Σ11(332) grain boundary in Mo with C in hole 3 and C for its roomy atom and C for its tight atom by r2SCAN (our DFT code, on a learned potential's structure, transmission mesh ang: 130) -> grain boundary specific resistivity 1.280 fΩ m²
O adsorbed on monolayer W on Mo(110) by r2SCAN (VASP, free layers: 2, k points: 18, layers: 4) -> O chemisorption energy at 1/4 ML -4.24 eV, Δφ(θ = 1/4 ML) -0.16 eV
oxygen adlayer on an Ir(111) slab at +1% strain with the second metal layer replaced by Ru by HSE06 (VASP, free layers: 2, k points: 12, layers: 4) -> O chemisorption energy at 1/4 ML -1.54 eV, Δφ(θ = 1/4 ML) 0.25 eV
Se for Ge in plane 5 (site 3, with 1 Ge and 3 Si as neighbours) at a contact of amorphous Ti0.33(Si,Ge)0.67 on Si0.5Ge0.5, sample 4 by r2SCAN (our DFT code, on VASP's structure) -> energy change on segregation from the bulk -0.11 eV, shift in the Schottky barrier for electrons -0.373 eV
attack on F(HO)2Si–OSiF3 by two HF molecules by ωB97M-V (PySCF, basis: jul-cc-pV(Q+d)Z) -> net energy change on reaction -0.170 eV
C-decorated Ru (10-13) grain boundary (interstitial sites 1 and 2 occupied) by r2SCAN (our DFT code, on a learned potential's structure, transmission mesh ang: 130) -> grain boundary specific resistivity 0.735 fΩ m²
Si migration along the Si⁰–Si³⁺–O path at the Si(110)/SiO2 interface under -3.0% strain (model G, entry 28, Si–Si distance 2.37 Å, Si–O–Si angle 144°) by HSE06 (VASP, on relaxed structures, arrangements: 3) -> ΔEf referenced to the same atom in the Si crystal 3.48 eV
Σ19(331) grain boundary in Cu with C at interstitial site 1 by r2SCAN (VASP, on a learned potential's structure, cutoff ev: 450, mesh ang: 32) -> E_seg per defect -0.59 eV
O2 interacting with the Ni(111) slab carrying 1/2 ML of chemisorbed oxygen by the mean of r2SCAN and BEEF-vdW -> ΔE‡(O2 dissociation) 1.23 eV, E_ads(O2, dissociative) -0.56 eV, Φ before O2 adsorption 6.70 eV
reaction in which Si(OH)(NH2) inserts into the bond between H3Si and PH2 by MP2 (Psi4, basis: jun-cc-pV(Q+d)Z) -> precursor complex binding energy 8.34 kJ mol⁻¹
O on Ru(0001) under -2.5% strain by RPA (GPAW, free layers: 2, k points: 12, layers: 4) -> differential O chemisorption energy (1/2 → 1 ML) -1.41 eV
silicon contacted by amorphous Ti0.50Si0.50 (wide sample 3) with the Si atom at site 6 of plane 2 (first neighbours: 2 Ti, 4 Si) replaced by Ga by HSE06 (VASP, unrelaxed) -> energy change on segregation from the bulk -1.19 eV, shift in the Schottky barrier for electrons 0.081 eV
oxygen on Al(111), after 10 L of O2 at 450 K by the mean of r2SCAN and BEEF-vdW (remark: a bulk oxide is more stable) -> differential O adsorption energy at the final coverage -4.86 eV, average adsorption energy per O atom -4.83 eV
a Σ13(134) grain boundary in Mo by r2SCAN (our DFT code, on a learned potential's structure, mesh ang: 45) -> EGB 1.965 J m-2
reaction in which AlH inserts into the bond between H3Ge and OH by ωB97M-V (PySCF, basis: jun-cc-pV(Q+d)Z) -> precursor complex binding energy 58.67 kJ mol⁻¹
P for Si in plane 5 (site 3, with 4 Si as neighbours) at a contact of amorphous Ti0.50(Si,Ge)0.50 on Si0.5Ge0.5, wide sample 4 by r2SCAN (VASP, unrelaxed, k points: 3) -> energy change on segregation from the bulk -0.48 eV, shift in the Schottky barrier for electrons -0.339 eV